Simulation summary

DFT (r2SCAN) gives Ba2CuF6 in #64 a zz component of the Ba electric-field-gradient tensor in its principal axis system of 4.58 ×10²¹ V/m², an electric field gradient asymmetry η at the barium nucleus of 0.45, a Ba quadrupolar coupling magnitude of 26.1 MHz, a highest pure quadrupole resonance frequency of barium of 13.5 MHz, a zz component of the Cu electric-field-gradient tensor in its principal axis system of -16.7 ×10²¹ V/m² and an electric field gradient asymmetry η at the copper nucleus of 0.12. DFT (r2SCAN) predicts that YScAl in #63 has a zz component of the Al electric-field-gradient tensor in its principal axis system of -0.54 ×10²¹ V/m², an electric field gradient asymmetry η at the aluminum nucleus of 0.64, an Al quadrupolar coupling magnitude of 1.93 MHz and a highest pure quadrupole resonance frequency of aluminum of 0.540 MHz. DFT (r2SCAN) gives Sr2Pd4Bi3 in #64 a zz component of the Sr electric-field-gradient tensor in its principal axis system of 3.31 ×10²¹ V/m², an electric field gradient asymmetry η at the strontium nucleus of 0.12, a Sr quadrupolar coupling magnitude of 24.4 MHz and a highest pure quadrupole resonance frequency of strontium of 4.07 MHz. DFT (r2SCAN) predicts that BaAg4In4 in #137 has a zz component of the In electric-field-gradient tensor in its principal axis system of 3.91 ×10²¹ V/m², an electric field gradient asymmetry η at the indium nucleus of 0.41, an In quadrupolar coupling magnitude of 72.9 MHz and a highest pure quadrupole resonance frequency of indium of 12.0 MHz. r2SCAN+rVV10 gives La4As3Se in #139 a zz component of the Se electric-field-gradient tensor in its principal axis system of 0.24 ×10²¹ V/m² and an electric field gradient asymmetry η at the selenium nucleus of 0.00. DFT (r2SCAN) gives BaAg2F8 in I422 a zz component of the F electric-field-gradient tensor in its principal axis system of 21.2 ×10²¹ V/m² and an electric field gradient asymmetry η at the fluorine nucleus of 0.03. DFT (r2SCAN) predicts that SrRh3Sn2 in #191 has a zz component of the Sr electric-field-gradient tensor in its principal axis system of 3.00 ×10²¹ V/m², an electric field gradient asymmetry η at the strontium nucleus of 0.00, a Sr quadrupolar coupling magnitude of 22.1 MHz, a highest pure quadrupole resonance frequency of strontium of 3.69 MHz, a zz component of the Rh electric-field-gradient tensor in its principal axis system of 5.09 ×10²¹ V/m² and an electric field gradient asymmetry η at the rhodium nucleus of 0.31. DFT (r2SCAN) predicts that La3AgZn3 in #44 has a zz component of the Ag electric-field-gradient tensor in its principal axis system of 15.5 ×10²¹ V/m² and an electric field gradient asymmetry η at the silver nucleus of 0.30. DFT (r2SCAN) predicts that Ba4ONF2 in P2/m has a zz component of the O electric-field-gradient tensor in its principal axis system of -0.56 ×10²¹ V/m², an electric field gradient asymmetry η at the oxygen nucleus of 0.77, an O quadrupolar coupling magnitude of 0.346 MHz, a highest pure quadrupole resonance frequency of oxygen of 0.095 MHz, a zz component of the N electric-field-gradient tensor in its principal axis system of 0.45 ×10²¹ V/m² and an electric field gradient asymmetry η at the nitrogen nucleus of 0.12. DFT (r2SCAN) gives Rh2CuSn in P4/mmm a zz component of the Sn electric-field-gradient tensor in its principal axis system of 5.34 ×10²¹ V/m² and an electric field gradient asymmetry η at the tin nucleus of 0.00. DFT (r2SCAN) gives Ba3Ag2Ga4 in C2/m a zz component of the Ag electric-field-gradient tensor in its principal axis system of 15.4 ×10²¹ V/m² and an electric field gradient asymmetry η at the silver nucleus of 0.21. DFT (r2SCAN) gives Mg2ScPaN4 in P2/m a zz component of the Sc electric-field-gradient tensor in its principal axis system of -2.12 ×10²¹ V/m², an electric field gradient asymmetry η at the scandium nucleus of 0.83, a Sc quadrupolar coupling magnitude of 11.3 MHz, a highest pure quadrupole resonance frequency of scandium of 2.24 MHz, a zz component of the Pa electric-field-gradient tensor in its principal axis system of 27.5 ×10²¹ V/m² and an electric field gradient asymmetry η at the protactinium nucleus of 0.35.